Calculated properties

According to r2SCAN, tetragonal Cu5Ga2Ni [#123] has a resistivity times mean free path along worst axis of 8.62 ×10⁻¹⁶ Ω m².
According to r2SCAN+U, monoclinic As2CrO8Ra [#12] has a net magnetic moment of 0.00 μB per atom.